Calculated properties

| crystal | space group | system | functional | remark | result |
|---|---|---|---|---|---|
| CsBrF6 | R-3m | - | DFT (PBEsol) | doubtful | hole effective mass m_h* harmonically averaged over directions 6.049 m_e |
| layered LiCrO2 | - | +1.6% uniaxial strain along [0001] | DFT (PBEsol) | not the ground state; doubtful | hole effective mass m_h* harmonically averaged over directions 3.695 m_e |
| monoclinic Sr5CaO6 | C2/m | - | v2-sregTM | - | hole effective mass m_h* harmonically averaged over directions 0.867 m_e |
| C6H10ClNPbS2 | P-1 | - | rVV10 | doubtful: it relaxed to a cell whose proportions differ from the given one's by over 8% | hole effective mass m_h* harmonically averaged over directions 2.511 m_e; Hill shear modulus 6.23 GPa; VRH Young's modulus 16.13 GPa; Poisson's ratio (Voigt–Reuss–Hill average) 0.295; polycrystalline longitudinal elastic wave velocity v_l 2.798 km s⁻¹ |
| Pb5S2Se2Te | C2/m | - | DFT (LDA) | doubtful | hole effective mass m_h* harmonically averaged over directions 0.104 m_e |
| GeSi5 | P2/c | +3% biaxial strain in the (001) plane, other dimensions held | GFN1-xTB (tight binding) | - | hole effective mass m_h* harmonically averaged over directions 0.310 m_e; elastic strain energy 20.30 meV/atom; mean biaxial stress (tension positive) 4.357 GPa |
| hexagonal RbTe | P-62m | at 0.5 GPa | DFT (PBEsol) | doubtful: the gap is so narrow that the bands may be inverted | hole effective mass m_h* harmonically averaged over directions 1.143 m_e |
| tetragonal SrCuSCl | P4/nmm | - | DFT (PBEsol) | - | hole effective mass m_h* harmonically averaged over directions 1.174 m_e |